First-principles data

Compound, Space group, Functional, Formation energy [eV/atom]
Pt₂ZrS₄, No. 88, DFT-r2SCAN, -1.00